DFT results

HISS run on an O vacancy with added F near the interface of amorphous La2O3 on amorphous SiO2, 0.3 Å into the amorphous SiO2 from interface 1 (remark: one site in one model; a metastable level in HSE06; includes a wider rearrangement of the stack; its depth differs with its charge; the same calculation in HSE06 missed its lab check) finished: 0/-1 CTL referenced to the VBM of amorphous La2O3 = 3.47 eV